{"compound": "GaP", "system": "Ru dopant on a Ga site (Ru_Ga), q = +1, without phonon-carrier scattering", "method": "PBEsol (partly with r2SCAN force constants) + T-matrix and Boltzmann transport", "remark": "the same calculation in r2SCAN missed its lab check on dopants that give free carriers; the defect's scattering is probably a little low; from a small supercell, whose images affect the defect strongly", "threshold defect concentration (lowering the lattice thermal conductivity at 300 K by 10%) [cm⁻³]": 2.3e+19, "threshold defect concentration (lowering the lattice thermal conductivity at 300 K by 50%) [cm⁻³]": 3.3e+20}
{"compound": "bare Mo(110) surface", "system": "band of the symmetric Mo-C stretch of C bonded to three Mo and O (one mode per cell) at the reacting site after the step CoCp(CO)2 → Co(C5H5)(CO)* + CO*, 1.1 nm² surface cell", "method": "rev-vdW-DF2", "remark": "the product may have lower forms", "mean length of the stretching bonds [Å]": 2.092}